Formula & Case & Theory & Remark & Relative energy with respect to AbA Ba stacking [meV per unit cell] & Interlayer distance between facing atomic planes [Å] \\
\hline
a bilayer of boron phosphide on MoSSe (S-Mo-Se from the bottom) in AbA Cb stacking & sites lettered from the bottom, anions in capitals, strained to a common lattice & optB86b-vdW & not checked against measurements; sensitive to the choice of valence shells & -24.05 & 3.373 \\